Simulation summary

Formula	Symmetry	Case	Theory	Result
Cu$_{2}$Mo	I4/mmm, No. 139	-	WC	N(E) within ~0.2 eV of E$_{F}$ 0.636 states/eV per atom; mean Fermi speed 5.318 10⁵ m/s
Zn$_{2}$Os$_{2}$LaC	P4/mmm, No. 123	-	HSE12	N(E) within ~0.2 eV of E$_{F}$ 0.360 states/eV per atom; polycrystalline shear modulus in the Voigt-Reuss-Hill approximation 101.6 GPa; aggregate Young's modulus Y (VRH) 255.8 GPa; elastic constant C$_{11}$ 408.5 GPa; elastic constant C$_{12}$ 110.8 GPa; elastic constant C$_{13}$ 88.85 GPa
Ni3Te4	R-3m	at 5 GPa	r2SCAN-L	N(E) within ~0.2 eV of E$_{F}$ 0.690 states/eV per atom
TaAl$_{2}$N$_{3}$O	Immm, No. 71	-	r2SCAN	N(E) within ~0.2 eV of E$_{F}$ 0.172 states/eV per atom